Calculated properties

| Compound | System | Theory | Remark | Solution energy (taking up rock-salt MgO and giving off monoclinic HfO2) [eV per Mg] | Change in vacuum-level offset upon doping (face nearer the dopants minus far face) [eV] |
|---|---|---|---|---|---|
| t-HfO2 (101) slab in vacuum (P42/nmc, 6 cation layers) | indexed on a 3.6 × 3.6 × 5.2 Å cell, bare, doped with 1 Mg for Hf and 1 O vacancy per 45 Å² cell, dopants in the second cation layer | PBEsol on r2SCAN+rVV10 geometries | not checked against measurements; the doped film is only metastable | 0.354 | -0.62 |